DFT results

## GeRh8 [I4/mmm]
PET-OMat-S (machine-learned potential) results
bulk modulus K: 229 GPa

## AgScSe2 [P-421m]
HSE06 results
remark: doubtful: it includes the strain energy of another functional's geometry
E_f: -1.25 eV atom⁻¹

## Ge3Hf4SiTi2 [Amm2]
PBEsol results
density of states within about 0.2 eV of the Fermi energy: 0.856 states/eV per atom

## Mo2W2S7Te [P3m1], +1.6% uniaxial strain along [11-20], other dimensions held
HSE06+D3 results
theoretical lowest direct bandgap: 1.429 eV
hole eff. mass (directional harmonic avg.): 1.156 m_e
E_strain: 2.866 meV/atom
uniaxial normal stress (compression negative): 3.638 GPa

## W4BC [P2/c], -0.75% biaxial strain in the (100) plane
OFR2 results
density of states within about 0.4 eV of the Fermi energy: 0.441 states/eV per atom

## CuPbSc [P-62m], (10-10) in-plane biaxial strain of +1.6%, no out-of-plane cell relaxation
TASK results
density of states within about 0.2 eV of the Fermi energy: 0.167 states/eV per atom

## IrSn [P21/c]
r²SCAN+D3(BJ) results
remark: doubtful: it includes the strain energy of another functional's geometry
E_f: -0.09 eV atom⁻¹

## Ca3Y [P4/nmm]
PET-OMAD-S (machine-learned potential) results
volume per atom: 37.7 A^3/atom